| formula | case | functional | remark | smallest-magnitude principal value of the ⁶⁹Ga hyperfine tensor [MHz] | ⁶⁹Ga principal hyperfine coupling constant (second largest in magnitude) [MHz] | principal value of A(⁶⁹Ga) with the greatest magnitude [MHz] |
|---|---|---|---|---|---|---|
| wurtzite gallium(III) nitride | Tc-on-Ga substitution, charge +1, spin 1/2, about Cs symmetry, nucleus: Ga with 4 N at 1.93 to 1.99 Å, 3.21 Å from the atom with the most spin, mean of 2 alike | hybrid DFT (HSE06) | the isotropic part lacks core polarization | 65.2 | 65.6 | 81.4 |